DFT results

We ran DD-r²SCAN on B in an interstitial position in m-HfO2 (M_tot = 0 μ_B at q = +3, M_tot = 1 μ_B at q = +2, metastable state at q = +3) (remark: one charge is never the lowest (negative U); from an extrapolated curve; such barriers missed their lab check, and real ones can be far lower) and found that its classical capture barrier from the configuration-coordinate curves (electron capture at charge +3) is 0.01 eV and its Marcus capture barrier (electron capture at charge +3) is 0.00 eV. When the etch step (*NH)3SiF + H(g) → (*NH)2SiHF + *NH• (H• breaking the Si-N back bond, from the Si side; NH in place of three of the site's O neighbours) on α-cristobalite SiO2(101) with 4.9 single Si-OH groups per nm² (1.63 nm² slab cell) is calculated with HSE06-D3(BJ)//r²SCAN+rVV10 with a ωB97M-V cluster correction (remark: not checked against measurements), the adsorption energy before reaction (negative if bound) is 0.01 eV.